DFT results

Task: estimate the r²SCAN ΔSCF result for a magnesium–oxygen divacancy in magnesium oxide (Fm-3m, #225) (charge 0, atom: O with 5 Mg at 1.98 to 2.04 Å, 2.2 Å from the defect) (remark: such values missed their lab check).
Answer: core-level O 1s binding-energy shift (relative to the perfect crystal) -0.87 eV, initial-state part of the O 1s shift (relative to the perfect crystal) -0.95 eV and final-state (screening) part of the O 1s shift (relative to the perfect crystal) 0.08 eV

Q: What does r²SCAN ΔSCF give for an O atom (bonded to 1 Ti at 1.92 Å and 3 Hf at 2.19 to 2.43 Å; bonded to the added Ti; 4.2 Å into the monoclinic HfO2(010) from the electrode's outer plane) at Ti on Hf's site (3.2 Å into the monoclinic HfO2(010) from the electrode's outer plane) in a stack of TiN(001)/m-HfO$_2$(010)/TiN(001) stack with 3.7 extra O atoms per nm² (remark: atoms' shifts narrowly missed their lab check; one small model of the interface; the shift's zero is unsure by a few tenths of an eV)?
A: The core-level O 1s binding-energy shift (relative to the mean line 3 to 5.5 Å from the metal in the monoclinic HfO2(010) without the defect) is 0.31 eV.

Q: What does r²SCAN ΔSCF on HSE06 geometries give for an O atom (bonded to 3 Al at 1.75 to 1.98 Å; 4.5 Å from the defect's centre; 1.9 Å into the amorphous Al2O3 from the interface) at an O vacancy (charge 0; 0.6 Å into the amorphous ZrO2 from the interface) in a stack of non-crystalline ZrO$_2$ layer over a non-crystalline Al$_2$O$_3$ underlayer (remark: atoms' shifts narrowly missed their lab check; one small model of the interface; includes this model's interface dipole)?
A: The core-level O 1s binding-energy shift (relative to the mean line inside the amorphous ZrO2 without the defect) is 1.01 eV.

Task: estimate the HSE06 ΔSCF on r²SCAN geometries result for an O atom (neighbours Ga at 1.86 Å (which has 4 O), Ga at 1.99 Å (5 O), In at 2.23 Å (5 O), In at 2.28 Å (5 O); 2.23 Å from the defect) at an O vacancy holding one H (charge -1; as H on metal; the missing O was bonded to 3 In; nearest metals In at 1.6 Å, In at 2.1 Å, In at 2.2 Å, Ga at 2.9 Å and Ga at 3.5 Å) in InGaZnO$_4$ (amorphous, quench rate = 3 K/ps) (remark: not checked against measurements; a learned potential made the glass; metals trap two of the electrons, and in HSE06 such forms are almost never as stable as charge +1; without the cell's charged background, about 0.2 eV higher per unit of positive charge).
Answer: core-level O 1s binding-energy shift (relative to its element's mean in the defect-free film) 0.33 eV

Q: What does r²SCAN ΔSCF on r²SCAN+rVV10 geometries give for an O atom (in ClMoO2; bonded to Mo; one of 2 alike) of the adsorbed product of the step O-H* + MoO2Cl2 → O-MoO2Cl* + HCl on AlN(10-10) slab with each top Al terminated by a single OH and each top N by a single H (coverage 1.08 × 10¹⁴ cm⁻²) (remark: not checked against measurements; the surface is metastable, as it has a lower form; the product may have lower forms)?
A: The core-level O 1s binding-energy shift (relative to O bonded to Mo in gaseous MoO2Cl2) is -2.69 eV, the initial-state part of the O 1s shift (relative to O bonded to Mo in gaseous MoO2Cl2) is -1.53 eV and the final-state (screening) part of the O 1s shift (relative to O bonded to Mo in gaseous MoO2Cl2) is -1.16 eV.

Task: estimate the r²SCAN ΔSCF result for an O atom (bonded to 5 Ti at 2.06 to 2.27 Å; 0.1 Å from the defect's centre; in the electrode's outer plane) at an N vacancy (in the electrode's outer plane) in a stack of amorphous Al$_2$O$_3$ capacitor with TiN(001) electrodes and 5.2 excess O atoms per nm² (remark: atoms' shifts narrowly missed their lab check; one small model of the interface; the stack has a lower, rebuilt form; includes a wider rearrangement of the stack; atoms move off their sites).
Answer: core-level O 1s binding-energy shift (relative to the same atom without the defect) 0.63 eV

Task: estimate the HSE06 ΔSCF on r²SCAN geometries result for an O atom (neighbours In at 2.03 Å (which has 5 O), In at 2.21 Å (5 O), In at 2.29 Å (6 O), In at 2.29 Å (6 O); 2.66 Å from the defect) at an O vacancy holding one H (charge +1; as H on metal; the missing O was bonded to 4 In; nearest metals In at 1.9 Å, In at 2.2 Å, In at 2.3 Å, In at 2.5 Å and In at 3.7 Å) in non-crystalline In$_2$O$_3$ (remark: not checked against measurements; a learned potential made the glass; without the cell's charged background, about 0.2 eV higher per unit of positive charge).
Answer: core-level O 1s binding-energy shift (relative to its element's mean in the defect-free film) 0.58 eV

Task: estimate the r²SCAN ΔSCF result for an O atom (bonded to 1 Al at 1.77 Å and 1 W at 1.89 Å with an angle of 150°; 2.3 Å into the amorphous Al2O3 from the electrode's outer plane) in a stack of amorphous Al$_2$O$_3$ film between (110)-oriented tungsten electrodes (remark: atoms' shifts narrowly missed their lab check; one small model of the interface; the stack has a lower, rebuilt form; the shift's zero is unsure by a few tenths of an eV).
Answer: core-level O 1s binding-energy shift (relative to the mean line 3 to 5.5 Å from the metal in the amorphous Al2O3) -1.36 eV